First-principles data

| formula | functional | log10 of the holes per cm³ | acceptor level [eV] | supersaturation [eV] |
|---|---|---|---|---|
| Al-doped 4H-SiC (10^20 cm⁻³) grown at 1700 °C with an anion share of 1 | VASP (PBEsol with hybrid band edges) | 17.47 | 0.354 | 0.227 |